Simulation summary

A Zn atom (neighbours O at 1.94, 1.97 and 1.97 Å; H at 1.69 Å; nearest metal Zn at 2.90 Å; 1.69 Å from the defect) at two interstitial H from a split H2 (charge 0; as one H on metal and a hydroxyl; the metals nearest to either H are Zn at 1.7 Å, Zn at 1.7 Å, Zn at 2.3 Å, Zn at 2.4 Å and Zn at 2.6 Å) in a-In-Zn-O (cation ratio In:Zn = 1:5) was studied in r2SCAN ΔSCF (remark: not checked against measurements; a learned potential made the glass), where its core-level Zn 2p binding-energy shift (relative to its element's mean in the defect-free film) equals 0.12 eV.
A complex of a Zn-for-Ga substitution and a Ge-for-Ga substitution in gallium nitride (charge 0, atom: Zn with 4 N at 2.00 to 2.07 Å, part of the defect) was studied in HSE06 ΔSCF on r2SCAN geometries (remark: such values missed their lab check, which had only other elements), where its core-level Zn 2p binding-energy shift (relative to Zn on Ga's site at charge -1) equals 0.51 eV.
A Zn atom (with a share of the trapped electrons; neighbours O at 1.99, 2.02 and 2.03 Å; nearest metal Zn at 2.61 Å; 1.51 Å from the defect) at an O vacancy (charge 0; the missing O was bonded to 4 Zn; nearest metals Zn at 1.5 Å, Zn at 1.6 Å, Zn at 1.9 Å, Zn at 2.2 Å and Zn at 3.1 Å) in a-Ga-Zn-O (cation ratio Ga:Zn = 1:2) was studied in LAK ΔSCF on r2SCAN geometries (remark: not checked against measurements; a learned potential made the glass), where its core-level Zn 2p binding-energy shift (relative to its element's mean in the defect-free film) equals 0.17 eV.
Within HSE06 ΔSCF on r2SCAN geometries, the metal atom (of those within 4 Å) whose 1s level changes most at interstitial H (charge +1) in amorphous InGaZnO₄ with a low mass density of 5.53 g cm⁻³ (remark: not checked against measurements; a learned potential made the glass; without the cell's charged background, about 0.2 eV higher per unit of positive charge; some sites aren't minima in HSE06; some sites include a lasting rearrangement of the glass) is found to have a core-level Zn 2p binding-energy shift (relative to its element's mean in the defect-free film, mean over 13 sites where that is Zn) of 0.35 eV, a core-level Zn 2p binding-energy shift (relative to its element's mean in the defect-free film, lowest of 13 sites where that is Zn) of -0.26 eV and a core-level Zn 2p binding-energy shift (relative to its element's mean in the defect-free film, highest of 13 sites where that is Zn) of 0.68 eV.
A Zn atom (neighbours O at 1.94, 2.05, 2.16 and 2.19 Å; H at 1.66 Å; nearest metal In at 3.09 Å; 1.66 Å from the defect) at an O vacancy holding one H (charge -1; as H on metal; the missing O was bonded to 1 In, 1 Ga and 1 Zn; nearest metals Ga at 1.5 Å, In at 1.8 Å, Zn at 2.1 Å, In at 3.6 Å and In at 3.6 Å) in amorphous mixed oxide of indium, gallium and zinc in the atomic proportions 2:1:1 was studied in LAK ΔSCF on r2SCAN geometries (remark: not checked against measurements; a learned potential made the glass; it may ionize in a larger cell; metals trap two of the electrons, and in HSE06 such forms are almost never as stable as charge +1; without the cell's charged background, about 0.2 eV higher per unit of positive charge), where its core-level Zn 2p binding-energy shift (relative to its element's mean in the defect-free film) equals -0.18 eV.
A Zn atom (neighbours O at 1.97, 2.03, 2.03, 2.12 and 2.31 Å; nearest metal Zn at 2.99 Å; 2.79 Å from the defect) at an O vacancy (charge +2; the missing O was bonded to 4 In; nearest metals In at 2.3 Å, In at 2.4 Å, In at 2.4 Å, Zn at 2.8 Å and In at 3.3 Å) in amorphous mixed oxide of indium, gallium and zinc in the atomic proportions 1:1:2 was studied in HSE06 ΔSCF on r2SCAN geometries (remark: not checked against measurements; a learned potential made the glass; includes a lasting rearrangement of the glass; without the cell's charged background, about 0.2 eV higher per unit of positive charge), where its core-level Zn 2p binding-energy shift (relative to its element's mean in the defect-free film) equals 0.32 eV.
A Zn atom (bonded to 3 O at 1.93 to 2.10 Å and 1 N at 2.04 Å; bonded to the added N; 5.4 Å into the amorphous InGaZn4O7 from the interface) at N on O's site with added H (charge 0; 6.8 Å into the amorphous InGaZn4O7 from the interface) in a stack of amorphous Al2O3 on amorphous InGaZn4O7 was studied in PBEsol ΔSCF on HSE06 geometries (remark: atoms' shifts narrowly missed their lab check; one small model of the interface; includes a wider rearrangement of the stack), where its core-level Zn 2p binding-energy shift (relative to the mean line inside the amorphous InGaZn4O7 without the defect) equals 0.20 eV, its initial-state part of the Zn 2p shift (relative to the mean line inside the amorphous InGaZn4O7 without the defect) equals 0.46 eV and its final-state (screening) part of the Zn 2p shift (relative to the mean line inside the amorphous InGaZn4O7 without the defect) equals -0.26 eV.
A Zn atom (neighbours O at 1.90, 1.91 and 1.96 Å; H at 1.71 Å; nearest metal Zn at 2.88 Å; 1.71 Å from the defect) at an O vacancy holding one H (charge -1; as H on metal; the missing O was bonded to 3 In and 2 Zn; nearest metals In at 1.8 Å, Zn at 2.1 Å, In at 2.3 Å, In at 2.8 Å and Zn at 2.9 Å) in a-In-Zn-O (cation ratio In:Zn = 1:2) was studied in r2SCAN ΔSCF (remark: not checked against measurements; a learned potential made the glass; it may ionize in a larger cell; metals trap two of the electrons, and in HSE06 such forms are almost never as stable as charge +1; without the cell's charged background, about 0.2 eV higher per unit of positive charge), where its core-level Zn 2p binding-energy shift (relative to its element's mean in the defect-free film) equals 0.28 eV.
A Zn atom (with a share of the trapped electrons; neighbours O at 2.02 and 2.14 Å; H at 1.75 Å; nearest metal Ga at 2.42 Å; 1.16 Å from the defect) at an O vacancy with one H 2.3 Å away (charge -1; as H on metal; the missing O was bonded to 2 Ga and 1 Zn; the metals nearest to the vacant site are Zn at 1.2 Å, Ga at 1.7 Å, Ga at 2.5 Å, Ga at 3.0 Å and Ga at 3.1 Å) in a-Ga-Zn-O (cation ratio Ga:Zn = 2:1) was studied in LAK ΔSCF on r2SCAN geometries (remark: not checked against measurements; a learned potential made the glass; metals trap two of the electrons; without the cell's charged background, about 0.2 eV higher per unit of positive charge), where its core-level Zn 2p binding-energy shift (relative to its element's mean in the defect-free film) equals 0.30 eV.
Within r2SCAN ΔSCF on HSE06 geometries, a Zn atom (bonded to 3 O at 1.84 to 1.99 Å; 4.0 Å from the defect's centre; 0.4 Å into the amorphous InGaZnO4 from the interface) at N on O's site with added H (charge +5; spin moment 1 μB; 3.7 Å into the amorphous InGaZnO4 from the interface) in a stack of bilayer of a-Al₂O₃ on top of a-InGaZnO₄ (remark: atoms' shifts narrowly missed their lab check; one small model of the interface; the mean of any spin-split line; includes a wider rearrangement of the stack; an unsure alignment; atoms move off their sites) is found to have a core-level Zn 2p binding-energy shift (relative to the same atom without the defect) of 2.06 eV.
Within LAK ΔSCF on r2SCAN geometries, a metal with a share of the trapped electrons at an O vacancy (charge 0) in amorphous In-Ga-Zn oxide (In:Ga:Zn = 3:2:1) (remark: not checked against measurements; a learned potential made the glass) is found to have a core-level Zn 2p binding-energy shift (relative to its element's mean in the defect-free film, mean over 5 sites where that is Zn) of 0.10 eV, a core-level Zn 2p binding-energy shift (relative to its element's mean in the defect-free film, lowest of 5 sites where that is Zn) of -0.23 eV, a core-level Zn 2p binding-energy shift (relative to its element's mean in the defect-free film, highest of 5 sites where that is Zn) of 0.41 eV and a scatter (1σ) of the core-level Zn 2p binding-energy shift (over 5 sites where that is Zn) of 0.26 eV.
A Zn atom (neighbours O at 1.95, 1.97 and 1.98 Å; H at 1.66 Å; nearest metal Zn at 2.92 Å; 1.66 Å from the defect) at an O vacancy holding two H (charge +2; as one H on metal and a hydroxyl; the missing O was bonded to 1 In and 2 Zn; nearest metals Zn at 1.9 Å, Zn at 2.0 Å, In at 2.2 Å, Zn at 2.7 Å and Zn at 3.1 Å) in amorphous mixed oxide of indium, gallium and zinc in the atomic proportions 5:1:6 was studied in r2SCAN ΔSCF (remark: not checked against measurements; a learned potential made the glass; without the cell's charged background, about 0.2 eV higher per unit of positive charge), where its core-level Zn 2p binding-energy shift (relative to its element's mean in the defect-free film) equals 0.07 eV.
A Zn atom (neighbours O at 2.02, 2.05, 2.06 and 2.06 Å; H at 1.74 Å; nearest metal In at 2.99 Å; 1.74 Å from the defect) at interstitial H (charge -1; as H on metal; nearest metals Zn at 1.7 Å, In at 1.8 Å, In at 2.8 Å, In at 2.8 Å and Ga at 3.4 Å) in amorphous mixed oxide of indium, gallium and zinc in the atomic proportions 3:1:2 was studied in r2SCAN ΔSCF (remark: not checked against measurements; a learned potential made the glass; usually not the lowest form at this charge; without the cell's charged background, about 0.2 eV higher per unit of positive charge), where its core-level Zn 2p binding-energy shift (relative to its element's mean in the defect-free film) equals 0.07 eV.
Within r2SCAN ΔSCF, a Zn atom (neighbours O at 1.85, 1.97, 1.99 and 2.07 Å; nearest metal Ga at 2.79 Å) in amorphous mixed oxide of indium, gallium and zinc in the atomic proportions 1:4:1 (quenched sample no. 7, free of defects) (remark: not checked against measurements; a learned potential made the glass) is found to have a core-level Zn 2p binding-energy shift (relative to its element's mean in the defect-free film) of 0.21 eV.
A Zn atom (neighbours O at 1.87, 1.94, 2.05 and 2.14 Å; nearest metal Zn at 2.78 Å; 2.74 Å from the defect) at an O vacancy (charge +2; the missing O was bonded to 2 In and 2 Zn; nearest metals In at 2.3 Å, In at 2.5 Å, Zn at 2.5 Å, Zn at 2.7 Å and Zn at 2.8 Å) in amorphous In-Ga-Zn oxide (In:Ga:Zn = 5:1:3) was studied in LAK ΔSCF on r2SCAN geometries (remark: not checked against measurements; a learned potential made the glass; includes a lasting rearrangement of the glass; without the cell's charged background, about 0.2 eV higher per unit of positive charge), where its core-level Zn 2p binding-energy shift (relative to its element's mean in the defect-free film) equals 0.46 eV.
A Zn atom (with a share of the trapped electrons; neighbours O at 1.98, 1.98 and 2.16 Å; nearest metal Zn at 2.51 Å; 1.51 Å from the defect) at an O vacancy (charge 0; the missing O was bonded to 1 In and 3 Zn; nearest metals Zn at 1.5 Å, Zn at 1.6 Å, Zn at 1.6 Å, In at 2.4 Å and Zn at 3.6 Å) in amorphous In-Ga-Zn oxide (In:Ga:Zn = 1:1:4) was studied in HSE06 ΔSCF on r2SCAN geometries (remark: not checked against measurements; a learned potential made the glass), where its core-level Zn 2p binding-energy shift (relative to its element's mean in the defect-free film) equals 0.43 eV.